First-principles data

compound, space group, case, functional, remark, result
amorphous SiO2 with 4.1 OH per nm², -, "reaction O-H* + MoO2Cl2 → O-MoO2Cl* + HCl at a full inhibitor layer of butanoic acid (bound by nPrCOOH + OH* → C4H7O2* + H2O; 3.4 per nm²), 1.45 nm² cell, gas at 10 Pa", transition-state theory on ωB97M-V//r2SCAN+rVV10, not checked against measurements; an unconfirmed saddle; one patch of a glass that a learned potential made; the slab has a lower form; with estimated vibrations, "Ea(from adsorbed state, 400 °C) in the Arrhenius rate law 1.62 eV; common logarithm of the forward reaction rate coefficient (per second, from the adsorbed state) at 400 °C 1.1; lg(k_rev/s⁻¹), T = 400 °C 11.6; log10 of the reactive sticking probability at 400 °C -10.6"
Ru(0001) (clean) vs. a-TiO2 (4.1 OH nm⁻²), -, "initial uptake of tricarbonyl(trimethylenemethane)ruthenium with no inhibitor, p_precursor = 10 Pa", transition-state theory on optB88-vdW//r2SCAN+rVV10 (no better than guessing on published processes), "r2SCAN+rVV10 missed its lab check on sticking probabilities; first steps on ideal surfaces, not a film's selectivity; one patch of a glass that a learned potential made; this approach missed its lab check on selectivity; uptake on Ru(0001) may be too high", log10 uptake rate on Ru(0001) minus log10 uptake rate on TiO2 at 150 °C 6.9; log10 uptake rate on Ru(0001) minus log10 uptake rate on TiO2 at 250 °C 6.7
amorphous InGaZnO4 of low density (5.24 g/cm³), -, "O atom (bonded to 2 In and 2 Zn; 3.64 Å from the defect) at interstitial H (charge -1; as a hydroxyl; nearest metals Ga at 2.6 Å, In at 2.7 Å, In at 2.7 Å, In at 2.9 Å and Zn at 3.0 Å)", HSE06 on r2SCAN geometries, "such values missed their lab check; a learned potential made the glass; metals trap two of the electrons, and in HSE06 such forms are almost never as stable as charge +1; includes a lasting rearrangement of the glass", NQCC C_Q for ¹⁷O 6.58 MHz
cubic yttrium oxide, #206, "point defect N_O, charge +3, spin 1, about C1 symmetry, nucleus: O with 4 Y at 2.24 to 2.35 Å, 2.94 Å from the atom with the most spin", HSE06 hybrid DFT, this charge is never the stable one, "isotropic ¹⁷O hyperfine constant A_iso -1.05 MHz; oxygen-17 anisotropic hyperfine constant b, defined by A∥ = a + 2b -1.29 MHz; eQV_zz/h at the ¹⁷O nucleus -0.81 MHz; asymmetry parameter η 0.49; Voronoi atomic spin population ρ 0.012 electrons; p contribution to the site's PAW-sphere spin magnetisation 0.010 electrons"
elementary step W(CH3)2(ads) + H(ads) → W(CH3)(ads) + CH4(ads) on tetragonal WSi2(112) with Si termination, -, -, optB88-vdW//rev-vdW-DF2, the same calculation in rev-vdW-DF2 missed its lab check; a much lower path may exist, transition-state energy relative to the separately adsorbed reactants 1.25 eV
single-layer In2S3 with an α-In2Se3-type structure, -, "with -4% strain applied biaxially, polarization flipped uniformly at constant lattice parameters", HSE06 on r2SCAN+rVV10 geometries, not checked against measurements; not at this method's own saddle, switching barrier 11.76 meV per 5-atom cell
YAl3N4, #8, "point defect W_Al, ordered compound, not a random alloy, Wyckoff site 2a, 4 × N at d_avg = 1.96 Å", DD-RSH-CAM, "spin-orbit coupling matters here, and is left out; less sure for a partly filled d or f shell; a charge may not be stable", (2+/+) thermodynamic transition level above the valence band edge 3.04 eV; (2+/+) thermodynamic transition level below the conduction band edge 1.23 eV
"amorphous mixed oxide of indium, gallium and zinc in the atomic proportions 5:1:6", -, "Zn atom (neighbours O at 1.93, 1.96, 2.02 and 2.07 Å; nearest metal In at 2.86 Å; 4.72 Å from the defect) at an O vacancy holding one H (charge 0; as H on metal; the missing O was bonded to 2 In and 2 Zn; nearest metals In at 1.8 Å, In at 2.0 Å, In at 2.5 Å, Zn at 2.5 Å and Zn at 2.8 Å)", r2SCAN meta-GGA, a learned potential made the glass; it may ionize in a larger cell; this form is never the stable one in HSE06, s-orbital spin population in the atom's PAW sphere 0.003 electrons; p spin population ρp inside the atom's PAW sphere 0.002 electrons; net spin of d character in the atom's projector augmented-wave sphere 0.002 electrons
the gas-phase dissociation SnH2I → SnH2 + I, -, -, PBE0-D3(BJ)//ωB97X-D3(BJ), not checked against measurements, bond cleavage energy at 0 K 1.86 eV
gas-phase silyl group transfer between SnCl4 and SiH2Cl2 producing Sn(SiHCl2)Cl3 and HCl, -, -, ωB97X-D3(BJ), -, newly formed Sn–Si bond distance in product 1 2.53 Å; BO_Mayer(Sn–Si) of the new bond in product 1 0.84; net atomic charge of Sn in the first product by Hirshfeld partitioning 0.43 e; new H–Cl bond length in the second product 1.28 Å; Mayer bond order of the new H-Cl bond in the second product 0.99
"(Sc, P) co-doped rutile TiO2 with 1 Sc and 1 P on Ti sites in 8 formula units", -, "single-domain Cm phase, lowest-energy configuration sampled, clamped at its stress-free lattice, 0 K, parent rutile axes ordered a ≤ b", DFT (PBEsol), "the same calculation in r2SCAN+rVV10 missed its lab check; the cell is polar, so this may be a frozen ferroelectric's response; undoped rutile TiO2 comes out much too soft", "b-axis relative permittivity between −1 and +1 MV/cm 130; induced polarisation along the b axis at 1 MV/cm, in the stiffer sense 9.38 μC/cm2; b-axis energy storage density (ESD) at 1 MV/cm in the stiffer sense 4.31 J/cm³; induced dipole moment per unit volume at 1 MV/cm along the dielectrically softer sense of b 13.51 μC/cm2; energy storage density at 1 MV/cm along b, in the softer direction 6.42 J/cm³"
the reaction CH3OH* → CH3O* + H* on Al/Ir-terminated IrAl(110), -, -, RPBE//rev-vdW-DF2, -, "intrinsic activation energy of the surface step, from the adsorbed reactant 0.53 eV; transition-state energy relative to the gas-phase reactant 0.28 eV"
aqueous cleavage of the Si-N bond of Si(OH)3-NH2 (a cluster model of silicon nitride) by acetic acid, -, "3 additional explicit H₂O, etchant at 1 mol L⁻¹, associative reaction path", r2SCAN-D4/SMD//B3LYP-D4, this method missed its lab check; ωB97M-V's Si-N barriers are far below those from measured etch rates, maximum Gibbs energy rise from the reactants or any minimum to a later transition state at 25 °C 29.4 kJ mol⁻¹; per-bond log10 TST rate (rate in s⁻¹) for 1 M etchant at T = 25 °C 7.6
"amorphous mixed oxide of indium, gallium and zinc in the atomic proportions 1:1:2", -, "12 non-hydroxyl O atoms (those within 4 Å of the defect) at interstitial H (charge +1; as a hydroxyl; nearest metals Zn at 2.4 Å, Zn at 2.6 Å, Zn at 2.9 Å, In at 2.9 Å and In at 3.4 Å)", r2SCAN meta-GGA, "not checked against measurements; a learned potential made the glass; without the cell's charged background, about 0.2 eV higher per unit of positive charge", mean initial-state O 1s core-level shift (CLS) in binding energy vs. the same atoms without the defect 0.16 eV
gallium nitride, -, "point defect Cu_i, +1 charge state, 1 × 10²⁰ defects per cm³, at 300 K within the relaxation time approximation, excluding scattering by free carriers", HSE06 (partly with r2SCAN force constants) + T-matrix and Boltzmann transport, the same calculation in r2SCAN missed its lab check on dopants that give free carriers; the defect's scattering is probably a little low, 50% accumulation frequency of the lattice thermal conductivity 1.9 THz; phonon MFP Λ at κ_cum/κL = 50% 1200 nm
[AuCl3(H2O)]⁰(aq), -, "SP-4 geometry, singlet spin state", B3LYP-D4/C-PCM with 12 explicit outer waters, -, mean bond length ⟨Au–Cl⟩ 2.315 Å; d_avg(Au–OH₂) 2.059 Å; number of H-bonds donated by the solute to the outer waters 2; no. of H-bonds accepted from outer H₂O 1
zinc-blende cadmium sulfide, #216, "point defect F_S, using elemental reference phases for the atomic chemical potentials", rev-vdW-DF2 with HSE06 band edges, not checked against measurements, energy of defect formation with the Fermi level at the gap centre -1.72 eV; thermodynamically stable charge state at EF = E_VBM + Eg/2 1 e
reaction AlH3(N(CH3)3)* → AlH2(N(CH3)3)* + H* on Ir(111) precovered with 11.6 Al per nm², -, slab cell with a surface area of 1.03 nm², harmonic transition-state theory on rev-vdW-DF2, "this method missed its lab check on clean surfaces' barriers; the surface itself rearranges; an adsorbed state may be short-lived; the search may have missed a lower arrangement of the layer; no saddle, as the path falls straight to the products; may be too fast, as any rise to the separated fragments isn't counted", decadic logarithm of the forward rate coefficient in s⁻¹ at 200 °C 12.9; decadic logarithm of the forward rate coefficient in s⁻¹ at 300 °C 12.9; decadic logarithm of the forward rate coefficient in s⁻¹ at 400 °C 12.9
electron-impact dissociative attachment of WF5Cl gas forming WF5 and Cl⁻, -, -, CCSD(T)//ωB97X-D3(BJ), not checked against measurements; some of this molecule's thresholds have a large triples correction, reaction threshold energy from thermochemistry at 0 K -0.32 eV
sapphire (alumina), -, "point defect V_Al, charge 0, spin 3/2, about C3 symmetry, nucleus: Al with 6 O at 1.84 to 1.99 Å, 1.87 Å from the atom with the most spin, mean of 3 alike", PBEsol on HSE06 geometries, the ground state is unsure, ²⁷Al CQ -1.94 MHz; Voronoi atomic spin population ρ -0.003 electrons
single Li impurity atom in amorphous BN with sp² bonding, -, "+1 charge state, average over supercells", PBEsol on r2SCAN geometries, not checked against measurements; the glass is a bond-switching model, diffusion barrier for 10 Å of travel starting at the global-minimum site 1.27 eV
pristine Cu(111), -, "reaction Hf(NMe2)4 → Hf(NMe2)3* + NMe2* (Hf(NMe2)4 = tetrakis(dimethylamido)hafnium) at a full inhibitor layer of (dimethylamino)dimethyl(octyl)silane (bound by SiMe2(nOct)(NMe2) → SiC12H28N* + ½ H2; 1.3 per nm²), at a gas pressure of 10 Pa, in a 1.48 nm² simulation cell", transition-state theory on r2SCAN+rVV10, "not checked against measurements; an unconfirmed saddle; the inhibitors move aside, over an unknown barrier; the product can fall back, so it assumes a further step that takes 1 s; with estimated vibrations", "log10(r_net / s⁻¹) per site at 150 °C, competing reactions neglected -23.8; log10(r_net / s⁻¹) per site at 250 °C, competing reactions neglected -22.8; log10(r_net / s⁻¹) per site at 350 °C, competing reactions neglected -22.1"
Cu grain boundary diffusion along the Σ9 (221)[1-10] symmetric tilt boundary in fcc Au, -, -, r2SCAN meta-GGA, this method missed its lab check, ΔE_sub of Cu relative to the most stable Cu state there 0.00 eV; relative stability of the Cu_Au–V_Au pair (energy above the most stable Cu state there) 0.42 eV; ΔE of the Cu interstitial or interstitialcy vs. the most stable Cu configuration there 0.17 eV
CuAu-ordered GaAlAs2, P-4m2, "Mo on Al's site, an ordered alloy", G₀W₀@r2SCAN + r2SCAN relaxation energies, less sure for a partly filled d or f shell; not converged with the cell's size; not checked against measurements, (0/-) thermodynamic transition level above the valence band edge 1.68 eV